First-principles data

Task: estimate the r2SCAN+rVV10 result for orthorhombic Ba2MnGaTe5 (space group #36).
Answer: modulus of elasticity in shear 14.0 GPa, modulus of elasticity in tension 36.2 GPa, negative ratio of transverse to axial strain 0.29, density ρ 5.63 g cm⁻³, inverse volume compressibility 28.1 GPa and universal anisotropy 0.90

Task: estimate the r2SCAN+rVV10 result for Tl3Au2Br7 (space group I4/mmm).
Answer: interband part of Im ε(ω) at a photon energy of 0.5 eV 6.2, interband part of Im ε(ω) at a photon energy of 0.75 eV 5.3, interband part of Im ε(ω) at a photon energy of 1 eV 7.3, interband part of Im ε(ω) at a photon energy of 1.25 eV 9.5, interband part of Im ε(ω) at a photon energy of 1.5 eV 5.8 and interband part of Im ε(ω) at a photon energy of 2 eV 0.81

Q: What does r2SCAN+rVV10 give for monoclinic W2SeS3 (space group #6)?
A: The effective mass of electrons at an angle of 15° to the crystallographic a axis is 0.60 m0, the me* (15° from c*) is 0.60 m0 and the b-axis electron effective mass is 0.62 m0.

Task: estimate the DFT-r2SCAN result for monoclinic Rb3LaF7 (space group #8).
Answer: average Bader charge of Rb 0.91 e, average Bader charge of La 2.33 e and average Bader charge of F -0.72 e

Q: What does DFT-r2SCAN give for gamma-lithium boronitride?
A: The energy separation ΔE to the next valence band is 0.00 eV.

Task: estimate the r2SCAN+rVV10 result for triclinic Tl3GeTe3 (space group #2).
Answer: Ge–Ge nearest-neighbor distance 2.44 Å, shortest Ge–Te bond length 2.57 Å and shortest Tl–Te bond length 3.28 Å

Task: estimate the DFT-r2SCAN result for orthorhombic copper zinc silicon selenide (Cu2ZnSiSe4) (space group #31).
Answer: me* along a 0.14 m0, effective mass of electrons along the crystallographic c axis 0.15 m0 and b-axis electron effective mass 0.17 m0

Q: What does DFT-r2SCAN give for tetragonal Ni2MnGe (space group #123)?
A: The second-order elastic constant C11 is 240 GPa, the second-order elastic constant C12 is 92.7 GPa, the second-order elastic constant C13 is 148 GPa, the second-order elastic constant C33 is 216 GPa, the second-order elastic constant C44 is 96.2 GPa and the second-order elastic constant C66 is 95.2 GPa.